First-principles data

Crystal & Symmetry & Case & Theory & Remark & net p-electron spin within the atom's projector augmented-wave sphere [electrons] \\
\hline
α-quartz SiO2 & P3221 & C on O's site next to Sn on Si's site, charge -1, spin 1/2, about C1 symmetry, nucleus: O with 2 Si at 1.60 to 1.61 Å, 3.22 Å from the atom with the most spin & HSE06 hybrid DFT & - & 0.004 \\
beta-silicon nitride & #176 & Al atom occupying a Si lattice site adjacent to an O interstitial defect, charge +1, spin 1, about C1 symmetry, nucleus: N with 2 Si at 1.77 to 1.78 Å and 1 Al at 1.88 Å, with the most spin & HSE06 hybrid DFT & - & 0.445 \\
monoclinic hafnium oxide & - & Mn atom occupying a Hf lattice site, charge 0, spin 3/2, about C1 symmetry, nucleus: O with 1 Mn at 1.93 Å and 2 Hf at 2.14 to 2.19 Å, 1.93 Å from the atom with the most spin & HSE06 hybrid DFT & - & -0.030 \\
monoclinic zirconia & #14 & C atom occupying an O lattice site, charge +3, spin 1/2, on the O site with 3 Zr at a mean 2.09 Å, about C1 symmetry, nucleus: O with 1 C at 1.38 Å and 2 Zr at 2.21 to 2.23 Å, 1.38 Å from the atom with the most spin & HSE06 hybrid DFT & - & 0.078 \\
α-alumina & - & Sb atom occupying an Al lattice site, charge -3, spin 1/2, about C1 symmetry, nucleus: O with 4 Al at 1.86 to 2.06 Å, 2.92 Å from the atom with the most spin & HSE06 hybrid DFT & this charge is never the stable one & 0.024 \\
IGZO & #10 & O interstitial, Ga and Zn ordered in rows, charge -1, spin 1/2, about Cs symmetry, nucleus: O with 1 Ga at 1.92 Å, 2 Zn at 1.95 to 1.96 Å and 1 O at 2.08 Å, part of the defect and with the most spin & HSE06 hybrid DFT & this charge is never the stable one; the state is in doubt & 0.427 \\